1. Ni2Al (No. 139): DFT-HSE06 DOS within ~0.2 eV of EF 0.360 states/eV per atom, average band velocity magnitude at EF 6.223 10⁵ m/s
2. PbSi3CGe3 (No. 25): DFT (LDA) DOS within ~0.2 eV of EF 0.021 states/eV per atom